## reaction of CH3C(O)OOH with Si(OH)(NH2)(SiH3)2 in water to give CH3COOH and Si(OH)(NH2)(SiH3)(OSiH3), undissociated molecules at 1 mol/L in pure water, no explicit solvent
ωB97M-V/C-PCM//B3LYP-D4 results
remark: checked against only a few measurements
reaction Gibbs energy ΔrG at 25 °C: -543.3 kJ mol⁻¹

## reaction of HF with GeCl2(OH)(OGeH3) in water to give GeH3(OH) and GeFCl2(OH), undissociated molecules at 1 mol/L in pure water, no explicit solvent
LC-ωPBE-D3(BJ)/SMD//B3LYP-D4 results
remark: checked against only a few measurements; the continuum hydrates HF too weakly
reaction Gibbs energy ΔrG at 25 °C: -8.3 kJ mol⁻¹

## aqueous reaction H2SO4 + Al(OH)2(NHAl(OH)2(H2O))(H2O) → S(O)2(OH)(OAl(OH)2(H2O)) + Al(OH)2(NH2)(H2O), undissociated molecules at 1 mol/L in pure water, no explicit solvent
ωB97M-V/C-PCM//B3LYP-D4 results
remark: checked against only a few measurements
reaction Gibbs energy ΔrG at 25 °C: -64.2 kJ mol⁻¹

## aqueous-phase reaction between SiF2(NH2)2 and H3PO4 giving SiF2(NH2)(OP(O)(OH)2) and NH3, undissociated molecules at 1 mol/L in pure water, no explicit solvent
ωB97M-V/C-PCM//B3LYP-D4 results
remark: checked against only a few measurements
reaction Gibbs energy ΔrG at 25 °C: -29.1 kJ mol⁻¹

## reaction H3PO4 + Si(OH)3(OHf(OH)3) → P(O)(OH)2(OHf(OH)3) + Si(OH)4 in water, undissociated molecules at 1 mol/L in pure water, no explicit solvent
ωB97M-V/SMD//B3LYP-D4 results
remark: checked against only a few measurements
reaction Gibbs energy ΔrG at 25 °C: -10.0 kJ mol⁻¹
Eel(products) − Eel(reactants): -18.9 kJ mol⁻¹

## reaction in water with HCl and Si(OH)3(OAl(OH)2(H2O)) as reactants and Si(OH)4 and AlCl(OH)2(H2O) as products, undissociated molecules at 1 mol/L in pure water, no explicit solvent
DLPNO-CCSD(T)/CBS//B3LYP-D4 plus ωB97M-V/SMD solvation results
remark: checked against only a few measurements
reaction Gibbs energy ΔrG at 25 °C: -20.6 kJ mol⁻¹

## reaction in water with H2O and Si(OH)3(OAs(OH)2) as reactants and As(OH)3 and Si(OH)4 as products, undissociated molecules at 1 mol/L in pure water, no explicit solvent
ωB97M-V/C-PCM//B3LYP-D4 results
remark: checked against only a few measurements
reaction Gibbs energy ΔrG at 25 °C: -6.6 kJ mol⁻¹

## reaction of H2O with SiH2(OH)(SiH2SiH3) in water to give SiH2(OH)2 and Si2H6, undissociated molecules at 1 mol/L in pure water, no explicit solvent
DLPNO-CCSD(T)/CBS//B3LYP-D4 plus ωB97M-V/SMD solvation results
remark: checked against only a few measurements
reaction Gibbs energy ΔrG at 25 °C: -110.0 kJ mol⁻¹